Formula	Symmetry	System	Theory	Remark	Result
β-Ga2O3	-	Be replacing Ga complexed with Ca replacing Ga, lowest formation energy configuration for each q	hybrid DFT (HSE06)	the pair may not be bound; the supercell may bias an open shell's anisotropy; its two charges lie on unlike sites or axes; not checked against measurements	ε(-1/-2) − E_VBM at ΔV/V = -1.5% (hydrostatic) 1.860 eV; ε(-1/-2) − E_VBM at ΔV/V = +1.5% (hydrostatic) 1.820 eV; thermodynamic transition level ε(-1/-2) relative to the valence band maximum under -2% biaxial strain in the (001) plane 1.893 eV; thermodynamic transition level ε(-1/-2) relative to the valence band maximum under +2% biaxial strain in the (001) plane 1.680 eV; ε(-1/-2) − E_VBM under [100] uniaxial stress at -1% strain 1.843 eV; ε(-1/-2) − E_VBM under [100] uniaxial stress at +1% strain 1.833 eV
GaP	-	Tc replacing Ga, lowest formation energy configuration for each q	hybrid DFT (HSE06)	not checked against measurements	ε(0/-1) − E_VBM at ΔV/V = -1.5% (hydrostatic) 1.760 eV; ε(0/-1) − E_VBM at ΔV/V = +1.5% (hydrostatic) 1.757 eV; defect level (0/-1) above Ev with -2% biaxial strain in the (001) plane, in the energetically preferred orientation 1.621 eV; defect level (0/-1) above Ev with +2% biaxial strain in the (001) plane, in the energetically preferred orientation 1.548 eV; defect level E(0/-1) − Ev in the most stable orientation, uniaxially stressed along [110] to -1% strain 1.682 eV
sapphire (Al2O3)	-	Zn replacing Al complexed with Cu in an interstitial position, lowest formation energy configuration for each q	hybrid DFT (HSE06)	the supercell may bias an open shell's anisotropy; not checked against measurements	ε(+1/0) − E_VBM at ΔV/V = -1.5% (hydrostatic) 3.225 eV; ε(+1/0) − E_VBM at ΔV/V = +1.5% (hydrostatic) 3.186 eV; thermodynamic transition level ε(+1/0) relative to the valence band maximum under -2% biaxial strain in the (001) plane 3.426 eV; thermodynamic transition level ε(+1/0) relative to the valence band maximum under +2% biaxial strain in the (001) plane 2.738 eV; defect level E(+1/0) − Ev in the most stable orientation, uniaxially stressed along [100] to -1% strain 3.265 eV; defect level E(+1/0) − Ev in the most stable orientation, uniaxially stressed along [100] to +1% strain 3.154 eV
ZrSiO4	I41/amd	Al on Si's site next to F on O's site, in its lowest form at each charge	hybrid DFT (HSE06)	the supercell may bias an open shell's anisotropy; not checked against measurements	ε(+1/0) − E_VBM at ΔV/V = -1.5% (hydrostatic) 0.193 eV; ε(+1/0) − E_VBM at ΔV/V = +1.5% (hydrostatic) 0.227 eV; thermodynamic transition level ε(+1/0) relative to the valence band maximum under -2% biaxial strain in the (001) plane 0.177 eV; thermodynamic transition level ε(+1/0) relative to the valence band maximum under +2% biaxial strain in the (001) plane 0.229 eV; defect level E(+1/0) − Ev in the most stable orientation, uniaxially stressed along [100] to -1% strain 0.178 eV; defect level E(+1/0) − Ev in the most stable orientation, uniaxially stressed along [100] to +1% strain 0.193 eV
C	Fd-3m	Be on C's site next to Si on C's site, in its lowest form at each charge	hybrid DFT (HSE06)	-	ε(0/-1) − E_VBM at ΔV/V = -1.5% (hydrostatic) 3.996 eV; ε(0/-1) − E_VBM at ΔV/V = +1.5% (hydrostatic) 3.759 eV; defect level (0/-1) above Ev with -2% biaxial strain in the (001) plane, in the energetically preferred orientation 4.021 eV; defect level (0/-1) above Ev with +2% biaxial strain in the (001) plane, in the energetically preferred orientation 3.364 eV; defect level E(0/-1) − Ev in the most stable orientation, uniaxially stressed along [110] to -1% strain 3.954 eV; defect level E(0/-1) − Ev in the most stable orientation, uniaxially stressed along [110] to +1% strain 3.801 eV
zinc-blende GaAs	F-43m	Cu on Ga's site next to N on As's site, in its lowest form at each charge	hybrid DFT (HSE06)	the spin is unsure	ε(0/-1) − E_VBM at ΔV/V = -1.5% (hydrostatic) 0.122 eV; ε(0/-1) − E_VBM at ΔV/V = +1.5% (hydrostatic) 0.125 eV; defect level (0/-1) above Ev with -2% biaxial strain in the (001) plane, in the energetically preferred orientation 0.001 eV; defect level E(0/-1) − Ev in the most stable orientation, uniaxially stressed along [110] to -1% strain 0.042 eV; defect level E(0/-1) − Ev in the most stable orientation, uniaxially stressed along [110] to +1% strain 0.098 eV
bromellite (BeO)	-	B replacing Be complexed with F replacing O, lowest formation energy configuration for each q	hybrid DFT (HSE06)	not checked against measurements	ε(0/-1) − E_VBM at ΔV/V = -1.5% (hydrostatic) 7.825 eV; ε(0/-1) − E_VBM at ΔV/V = +1.5% (hydrostatic) 7.594 eV; thermodynamic transition level ε(0/-1) relative to the valence band maximum under -2% biaxial strain in the (001) plane 7.937 eV; thermodynamic transition level ε(0/-1) relative to the valence band maximum under +2% biaxial strain in the (001) plane 7.288 eV; defect level E(0/-1) − Ev in the most stable orientation, uniaxially stressed along [100] to -1% strain 7.824 eV; defect level E(0/-1) − Ev in the most stable orientation, uniaxially stressed along [100] to +1% strain 7.695 eV
rutile SnO2	P42/mnm	Al replacing Sn complexed with Zn replacing Sn, lowest formation energy configuration for each q	hybrid DFT (HSE06)	the pair may not be bound; the supercell may bias an open shell's anisotropy; not checked against measurements	ε(-2/-3) − E_VBM at ΔV/V = -1.5% (hydrostatic) 2.168 eV; ε(-2/-3) − E_VBM at ΔV/V = +1.5% (hydrostatic) 2.124 eV; thermodynamic transition level ε(-2/-3) relative to the valence band maximum under -2% biaxial strain in the (001) plane 2.166 eV; thermodynamic transition level ε(-2/-3) relative to the valence band maximum under +2% biaxial strain in the (001) plane 2.104 eV; defect level E(-2/-3) − Ev in the most stable orientation, uniaxially stressed along [100] to -1% strain 2.153 eV; defect level E(-2/-3) − Ev in the most stable orientation, uniaxially stressed along [100] to +1% strain 2.147 eV